Calculated properties

compound & space group & case & theory & remark & result \\
\hline
BaDy2S4 & Pnma & (001) surface, ending in S over BaS, from the bulk band edges & r2SCAN+rVV10 & 4f levels left out & E$_{vac}$ − E$_{CBM}$ 3.79 eV \\
BiB2O4F & P32 & (10-10) surface, ending in F (out of BiF2) over O and Bi, from the bulk band edges & r²SCAN & - & E$_{vac}$ − E$_{CBM}$ 2.91 eV \\
PbTe$_3$ & P4/mmm & (110) surface plane, outermost layer PbTe$_3$, subsurface PbTe$_3$ & r2SCAN+rVV10 & - & displacement of surface lead atoms away from the middle of the slab -0.11 Å \\
LaRhSi$_3$ & I4mm & (101) surface plane, outermost layer Si, subsurface Si and Rh & r²SCAN & - & work function φ 4.87 eV \\